Simulation summary

r2SCAN ΔSCF on r2SCAN+rVV10 geometries predicts that a surface Hf atom (bonded to 4 F and 4 O; 2.2 Å below the adsorbate-free surface's top heavy atom) beside intact adsorbed HCOOH on monoclinic HfO2 (-111) surface after fluorination (18.3 × 10¹⁴ F atoms/cm²) (at a coverage of 0.76/nm²) (remark: its lab check passed, but had no case like this; the surface is metastable, as it has a lower form; a bond of the surface opens; less sure for a transition metal in a compound) has a Hf 4f7/2 binding energy shift relative to the substrate peak of 0.96 eV, an initial-state part of BE(Hf 4f7/2) − BE(substrate Hf 4f7/2) of 0.60 eV and a final-state contribution to the Hf 4f7/2 core-level shift relative to the substrate peak of 0.36 eV.